[DFT-r2SCAN] Mo (space group Im-3m), cleavage through a sheet of As on Mo sites in the (100) plane, 2.52 As per nm² or 1 per 4 primitive cells of the plane, neutral cell, cut between atomic planes 1.58 Å apart (remark: not checked against measurements; r2SCAN probably overstates the clean faces' magnetism): relaxed work of separation (both faces together) = 5.78 J/m²
[DFT-r2SCAN] zinc-blende cadmium(II) telluride (space group F-43m), P–H defect pair (P_Te–H_i), charge 0, C3v symmetry, atom: the defect's H, with 1 P as neighbours (remark: the structure may be metastable in r2SCAN): on-site force constant (stiffest axis, with all other atoms held) = 18.8 eV/Å², on-site force constant (middle axis, with all other atoms held) = 0.87 eV/Å², on-site force constant (softest axis, with all other atoms held) = 0.87 eV/Å², harmonic zero-point energy with H less that with D = 58 meV
[r2SCAN+rVV10] InGaZnO4 (amorphous, surface OH: 6.9 nm⁻²), band of the O-H stretch of hydrogen-bonded OH bonded to Ga and Hf (one mode per cell) at the reacting site after the step O-HfCl3* + H2O → O-HfCl2(OH)* + HCl (earlier: HfCl4 binds at O-H and loses Cl as HCl), cell area 1.2 nm² (remark: not checked against measurements; one small patch, and a learned potential made the glass; other bonds also changed, which the equation doesn't show; the product may have lower forms): infrared intensity (per cell, field normal to the surface) = 5.0 km/mol
[r2SCAN on HSE06 geometries] ordered Hf0.5Zr0.5O2 (space group Pc), Si–vacancy defect pair (Si_Hf–V_O), polar orthorhombic phase, Hf and Zr in alternate (001) planes, charge +1, spin 1/2, on the O site with 2 Hf and 2 Zr at a mean 2.19 Å, about C1 symmetry, nucleus: O with 2 Zr at 2.03 to 2.18 Å and 1 Hf at 2.09 Å, 3.5 Å from the atom with the most spin (remark: this charge is never the stable one; in a test radical the isotropic part was over 25% off the all-electron value): isotropic ¹⁷O hyperfine coupling a = -7.00 MHz, axial ¹⁷O hyperfine coupling b (A∥ = a + 2b) = -2.87 MHz
[RPBE//rev-vdW-DF2] Al(CH3)2Cl(ads) on θ-CuAl2(001) (Al-term., 6.8 I/nm² preadsorbed), surface cell area 1.46 nm² (remark: the same calculation in rev-vdW-DF2 missed its lab check on clean surfaces; it binds differently on the clean surface): change in adsorption energy from the clean surface (positive if weaker) = 0.65 eV
[RPBE//r2SCAN+rVV10] H-passivated 4H-SiC(000-1), one H on each outermost C, after 6.1 HCl per nm² have been taken up, reaction HCl(g) → HCl(surface, split or whole), 0.98 nm² surface cell (remark: r2SCAN+rVV10 missed its lab check on metals; a rebuilt layer, which a real surface needn't reach; on the hexagonally stacked one of this polytype's two terraces): mean reaction energy (from zero up to this coverage) = -0.11 eV, mean reaction energy (from 4.1 per nm² up to this coverage) = 0.08 eV
[LAK with a full core hole on r2SCAN geometries] amorphous oxide of Ga and Zn in the atomic ratio 2:1, O atom (of a hydroxyl; neighbours Zn at 1.91 Å (which has 4 O), Zn at 1.95 Å (4 O), Zn at 2.07 Å (4 O); H at 1.017 Å; 1.02 Å from the defect) at interstitial H (charge +1; as a hydroxyl; nearest metals Zn at 2.2 Å, Zn at 2.4 Å, Zn at 2.5 Å, Ga at 2.7 Å and Zn at 2.9 Å) (remark: such values missed their lab check; a learned potential made the glass): shift of the onset of the O K-edge absorption (relative to the same atom without the defect) = 2.27 eV, shift of the centroid of the O K-edge absorption (relative to the same atom without the defect) = 0.93 eV
[HSE06-D3(BJ)//r2SCAN+rVV10] H-covered Ge(001)-2×1, reaction H* + H* → H2(g) (recombinative desorption) at facing atoms of two dimer rows (Ge-H and Sn-H), 2.56 nm² surface cell (remark: not checked against measurements): reaction energy (to the separated products) = 1.42 eV, reaction energy (to the adsorbed products, before desorption) = 1.34 eV, desorption energy of the gaseous product = 0.07 eV
[HSE06 ΔSCF on r2SCAN+rVV10 geometries] clean monoclinic ZrO2(-111) surface, C atom (bonded to 3 H and N; C-N 1.46 Å; one of 7 alike) of intact adsorbed Ti(NMe2)4, adsorption density 0.75 nm⁻² (remark: not checked against measurements): core-level C 1s binding-energy shift (relative to C bonded to 3 H and N in gaseous Ti(NMe2)4, a mean over 8 such atoms) = -0.52 eV
[harmonic transition-state theory on r2SCAN+rVV10//rev-vdW-DF2] CH3CH2C* → CH3CHC* + H* on Al/Cu-terminated η2-CuAl(001) (axes b < c < a) (remark: the same calculation in rev-vdW-DF2 missed its lab check on barriers): log10 of the forward rate constant in s⁻¹ (200 °C) = 2.0, log10 of the forward rate constant in s⁻¹ (300 °C) = 3.9, log10 of the forward rate constant in s⁻¹ (400 °C) = 5.2, log10 of the backward rate constant in s⁻¹ (300 °C, per site at unit coverages) = 8.0
[r2SCAN+rVV10] monoclinic arsenic(III) selenide (space group P2_1/c), Li dopant on an As site (Li_As), 4e site, 3-fold Se coordination, ⟨d⟩ = 2.42 Å: distance from the Li atom to its nearest neighbour, Se (charge +2) = 2.61 Å, displacement of the Li atom from the lattice site (charge +2) = 1.90 Å, distance from the Li atom to its nearest neighbour, Se (charge 0) = 2.62 Å, displacement of the Li atom from the lattice site (charge 0) = 1.07 Å, distance from the Li atom to its nearest neighbour, Se (charge -2) = 2.50 Å, displacement of the Li atom from the lattice site (charge -2) = 0.21 Å
[PBEsol on HSE06 geometries] cubic diamond (carbon), Ge–S defect pair (Ge_C–S_C), -1 charge state, S = 1/2, symmetry close to Cs: net spin on all the C atoms = 0.76 electrons, net spin on all the Ge atoms = 0.01 electrons, net spin on all the S atoms = 0.23 electrons
[rev-vdW-DF2] conversion of adsorbed HCOOH to adsorbed HCOO plus adsorbed hydrogen on Rh(211) covered beforehand by 1.7 hfac per nm², 1.78 nm² cell, hfac: hexafluoroacetylacetonate (remark: the layer has a lower arrangement that the search missed; the search may have missed a lower arrangement of the layer): O-H distance in the transition state (breaking bond) = 1.39 Å, magnitude of the transition state's imaginary frequency (rigid slab) = 949 cm-1, net Bader charge on the adsorbate in the transition state = -0.23 e, zero-point correction to the forward barrier = -0.23 eV
[LAK on r2SCAN geometries] amorphous oxide of In and Ga in the atomic ratio 1:5, O atom (bonded to 1 In and 2 Ga; 1.65 Å from the defect) at an O vacancy (charge +2; the missing O was bonded to 3 Ga; nearest metals Ga at 1.6 Å, Ga at 2.0 Å, Ga at 2.1 Å, In at 2.9 Å and Ga at 3.6 Å) (remark: such values missed their lab check; a learned potential made the glass): quadrupole coupling C_Q of ¹⁷O = 5.23 MHz
[HSE06 ΔSCF] SiO2 on the polar faces of 4H-SiC, C atom (bonded to 3 Si at 1.86 to 1.95 Å and 1 P at 1.89 Å; bonded to the added P; 1.4 Å into the 4H-SiC from the interface at the Si face (0001) of 4H-SiC) at a Si dangling bond (backed by three C) with P in place of the Si (charge 0; 0.6 Å into the 4H-SiC from the interface at the Si face (0001) of 4H-SiC) in a stack (remark: atoms' shifts narrowly missed their lab check; one small model of the interface): core-level C 1s binding-energy shift (relative to the mean line inside the 4H-SiC without the defect) = 0.50 eV
[TASK on r2SCAN geometries] heavily doped GaSb (F-43m) with 3.12% substitution of Sb by Sn ([Sn] = 5.5×10²⁰ cm⁻³), periodically repeated neutral impurity, at the pure host's r2SCAN+rVV10 lattice constants, SOC not included (remark: not checked against measurements): dopant scattering potential for holes (rms matrix element times cell volume, between states 0.52 Å⁻¹ apart and 0.30 eV from the band edge) = 81 eV Å³
[DFT-HSE06] an O dangling bond (backed by one Si) with F in place of the O near the interface of SiO2 on Si(001) (model 2), 3.8 Å into the amorphous SiO2 from interface 2 (remark: one site in one model): net spin moment (charge state 0) = 0.00 μB, length of the F atom's shortest bond, to Si (charge state 0) = 1.579 Å, intrinsic atomic orbital (IAO) charge of the F atom (charge state 0) = -0.54 e
[DFT-PBEsol] antipolar orthorhombic (Pbca) ZrO2 with N on 1.56% of the anion sites and F on 1.56% of the anion sites, stress-free, Zr32O62NF cell (remark: not checked against measurements): shortest edge of the pseudocubic cell = 5.028 Å, middle edge of the pseudocubic cell = 5.080 Å, longest edge of the pseudocubic cell = 5.248 Å
[optB88-vdW on rev-vdW-DF2 geometries] bare WC(0001), ending in W, ordered monolayer of the amine C12H27N (R-NH2 → RNH2*, R = dodecyl), grafting density 3.9 molecules/nm², 2 per simulation cell (remark: not checked against measurements): reaction energy per molecule (from the uncoated surface and the gas, negative if favourable) = -2.46 eV
[G0W0@ωB97X-D3(BJ)//ωB97X-D3(BJ)] gaseous B(OMe)2, name: dimethoxoboron (remark: not checked against measurements): binding energy of occupied level 1 (counted from the highest, with levels of like energy grouped) = 8.1 eV, binding energy of occupied level 2 (counted from the highest, with levels of like energy grouped) = 11.1 eV, binding energy of occupied level 3 (counted from the highest, with levels of like energy grouped) = 12.5 eV, binding energy of occupied level 4 (counted from the highest, with levels of like energy grouped) = 12.7 eV, binding energy of occupied level 5 (counted from the highest, with levels of like energy grouped) = 12.7 eV, binding energy of occupied level 6 (counted from the highest, with levels of like energy grouped) = 13.2 eV
[DFT-PBEsol] tetragonal ZrO2:Ge,Sn (P42/nmc, 6.25% Ge and 6.25% Sn relative to all cations), zero stress, one Zr28Ge2Sn2O64 special quasirandom structure (SQS) (remark: the same calculation in r2SCAN+rVV10 missed its lab check; the cell is held, and may deform if free; functionals disagree widely): mean static permittivity (at fixed strain) = 45.6, lowest principal static permittivity (at fixed strain) = 19.3, middle principal static permittivity (at fixed strain) = 58.2, highest principal static permittivity (at fixed strain) = 59.5
[DFT-PBEsol] hydroxylated (101) face of α-cristobalite SiO2 with 4.9 OH nm⁻² present as single silanols, band of the Si-O stretch of OH bonded to Si (mixed with the bend of OH bonded to Si; motion of the slab's own bonds; 7 modes per cell) at the reacting site before the step O-SiMe3* + BCl3 → O-BCl2* + SiMe3Cl (earlier: SiMe3(NMe2) binds at O-H and loses NMe2 as HNMe2), cell area 1.6 nm² (remark: not checked against measurements): infrared intensity (per cell, field normal to the surface) = 440 km/mol
[DFT-r2SCAN] β-gallia, Hf–vacancy defect pair (Hf_Ga–V_Ga), at Ga sites with 4 O neighbors (average 1.84 Å) and 4 O neighbors (average 1.84 Å), spin moment 2 μB in the +2 charge state and 1 μB in the +1 charge state (remark: the spin is unsure; one charge is never the lowest (negative U); the pair isn't bound at some charges; such values missed their lab check): relaxation energy (charge +1, from the geometry of charge +2) = 2.19 eV
[RPBE//rev-vdW-DF2] HCN adsorbate on Si-terminated NbSi2(10-12) bearing 3.9 Cl atoms nm⁻², surface cell area 1.53 nm² (remark: the same calculation in rev-vdW-DF2 missed its lab check on clean surfaces): adsorption energy (negative if bound) = -1.49 eV, change in adsorption energy from the clean surface (positive if weaker) = -0.13 eV
[r2SCAN+rVV10//rev-vdW-DF2] CH3CH2CH2C on the Mo/Si-terminated (110) surface of tetragonal MoSi2 (remark: the same calculation in rev-vdW-DF2 missed its lab check): formation energy (against CH4(g) and H2(g)) = 2.09 eV
[HSE06 (relaxed in HSE06)] amorphous In2O3 containing an F_i defect, site where it relaxes to a fluoride ion in the -1 charge state, d(F–In) = 2.17, 2.19, 2.59 Å, EF = EC, μ_F = ½E(F2) (remark: a learned potential made the glass; not checked against measurements; one site in one model): formation energy (charge -1) = -2.53 eV
[B3LYP-D4/C-PCM] first intermediate in the aqueous cleavage of the Si-O bond of SiF-O at a corner of the prism Si6O9, on the edge between its two triangles, whose other corners bear H (a cluster model of SiO2) by F⁻, 3 further explicit waters, etchant at 1 mol/L, associative path; at this point: adduct: Si-O distance (bond to the leaving group) = 1.670 Å
[DFT-r2SCAN] amorphous In-Zn oxide (In:Zn = 5:1), O atom (bonded to 4 In; 2.75 Å from the defect) at interstitial H (charge -1; as a hydroxyl; nearest metals Zn at 2.2 Å, In at 2.3 Å, In at 2.6 Å, In at 2.8 Å and In at 3.4 Å) (remark: such values missed their lab check; a learned potential made the glass; it may ionize in a larger cell; metals trap two of the electrons, and in HSE06 such forms are almost never as stable as charge +1): quadrupole coupling C_Q of ¹⁷O = -2.13 MHz, field-gradient asymmetry η = 0.64
[r2SCAN+rVV10] perovskite (BaZrO3)_8 containing 1 Ba-site Na and 1 O-site F, most stable configuration found, relaxed to zero stress, Amm2 symmetry (remark: not checked against measurements): effective coordination number of Na = 9.1, largest displacement of Na from its ideal site = 0.35 Å, mean bond length of Zr = 2.095 Å, shortest bond of Zr = 1.993 Å, effective coordination number of Zr = 5.9, largest displacement of Zr from its ideal site = 0.12 Å
[HSE06 on r2SCAN geometries] amorphous In-Ga-Zn oxide (In:Ga:Zn = 4:1:1), O atom (neighbours Zn at 1.83 Å (which has 3 O), In at 2.19 Å (6 O), In at 2.25 Å (5 O); 2.84 Å from the defect) at an O vacancy (charge +1; the missing O was bonded to 2 In, 1 Ga and 1 Zn; nearest metals Zn at 1.9 Å, Ga at 2.0 Å, In at 2.5 Å, In at 2.7 Å and Ga at 3.2 Å) (remark: not checked against measurements; a learned potential made the glass; the structure isn't a minimum in HSE06; this form is never the stable one in HSE06): isotropic ¹⁷O hyperfine coupling = -20.7 MHz, principal ¹⁷O hyperfine value (smallest in size) = -9.3 MHz, principal ¹⁷O hyperfine value (middle in size) = -9.8 MHz, principal ¹⁷O hyperfine value (largest in size) = -43.1 MHz
[optB88-vdW//rev-vdW-DF2] reaction Hf(CH3O)(MeCp)(CH3)* → Hf(CH3O)(MeCp)* + CH3* on Hf/N-terminated HfN(100) (remark: this method puts whole depositions too far uphill): reaction energy (each species adsorbed separately) = 0.13 eV
[r2SCAN+rVV10] antimony tritelluride (space group R-3m), tetradymite structure, stretched along [10-10] under uniaxial stress: Young's modulus (at small strain) = 57 GPa